Computed values

1. WC-type NbN [P-6m2], -3% biaxial strain in the (10-10) plane: r²SCAN (remark: doubtful) resistivity at 300 K 18.8 μΩ cm [experiment: unstrained NbN (phase not stated): resistivity 78 μΩ cm]
2. YScNi4Ga2 [P-6m2]: PBEsol resistivity at 300 K 19.4 μΩ cm
3. Au7Rh [Fm-3m], on the lattice of Ir7Rh: r²SCAN resistivity at 300 K 4.0 μΩ cm
4. Si₂GeGa [Cm]: PBEsol resistivity at 300 K 25.7 μΩ cm
5. W₂AgCuAl₈ intermetallic [P312]: r²SCAN resistivity at 300 K 128.0 μΩ cm
6. V3MoSi2Ge2 [Pmm2]: r²SCAN resistivity at 300 K 32.1 μΩ cm
7. yttrium zinc silicide (Y₂ZnSi₂) [Immm]: PBEsol resistivity at 300 K 40.6 μΩ cm
8. hafnium titanium niobium nitride (Hf₂TiNbN₄) [P3m1]: r²SCAN resistivity at 300 K 59.1 μΩ cm
9. SrCa2LiN [P4/mmm], on the lattice of SrCa2AgN: PBEsol resistivity at 300 K 23.6 μΩ cm
10. vanadium gallium carbide (V₂GaC) [R3m]: r²SCAN resistivity at 300 K 19.5 μΩ cm
11. NbHfCN [Pmma]: PBEsol resistivity at 300 K 29.3 μΩ cm
12. LaZnGa [Ima2], on the lattice of LaZnAl: r²SCAN resistivity at 300 K 68.1 μΩ cm
13. Ta₂MoLi intermetallic [P4/mmm], on the lattice of Ta2MoZn: r²SCAN resistivity at 300 K 26.8 μΩ cm
14. SrCdIn intermetallic [C2/m]: r²SCAN resistivity at 300 K 33.1 μΩ cm
15. Ca₂ZnAl intermetallic [Cmcm]: r²SCAN resistivity at 300 K 33.9 μΩ cm
16. LiAgZn₂ intermetallic [Fm3̄m]: r²SCAN resistivity at 300 K 7.4 μΩ cm
17. LaAg₄Zn₂ intermetallic [I4/mmm], on the lattice of LaAg4Al2: PBEsol resistivity at 300 K 22.0 μΩ cm
18. Ta₃Mo₅ intermetallic [P4/mmm]: r²SCAN resistivity at 300 K 5.3 μΩ cm
19. infinite-layer SrCuO2 [P4/mmm], +1.2% uniaxial strain along [110]: r²SCAN resistivity at 300 K 11.8 μΩ cm
20. tantalum hafnium carbide (TaHfC₂) [R3m]: r²SCAN resistivity at 300 K 54.0 μΩ cm
21. ordered Hf₀.₅Zr₀.₂₅Ti₀.₂₅N [P6̄m2]: r²SCAN resistivity at 300 K 24.8 μΩ cm
22. zirconium tungsten indium carbide (Zr₃WIn₂C₂) [P3m1]: r²SCAN resistivity at 300 K 43.7 μΩ cm
23. V₂Mo intermetallic [Fmmm]: r²SCAN resistivity at 300 K 11.6 μΩ cm
24. ZrNiCu₄ intermetallic [F4̄3m], on the lattice of ZrAuCu4: r²SCAN resistivity at 300 K 30.4 μΩ cm
25. barium zinc silicide (Ba₂ZnSi) [R3m]: r²SCAN (remark: doubtful) resistivity at 300 K 79.1 μΩ cm
26. MoNiAl₂ intermetallic [Fm3̄m], +3% biaxial strain in the (001) plane, other dimensions held: PBEsol resistivity at 300 K 48.9 μΩ cm
27. Sc₃GeTe₂ [P3̄m1]: r²SCAN resistivity at 300 K 31.9 μΩ cm
28. CuGeTe [Pmn2₁]: r²SCAN resistivity at 300 K 34.5 μΩ cm
29. LaAg₃Al₂ intermetallic [P6/mmm]: PBEsol resistivity at 300 K 37.4 μΩ cm
30. Zn₃Al₂ intermetallic [I4/mmm]: PBEsol resistivity at 300 K 4.0 μΩ cm
31. MgNbCu₄ intermetallic [F4̄3m], on the lattice of MgZrCu4: r²SCAN resistivity at 300 K 56.4 μΩ cm
32. platinum aluminum silicide (PtAl₆Si₂) [P6̄2m]: r²SCAN resistivity at 300 K 15.2 μΩ cm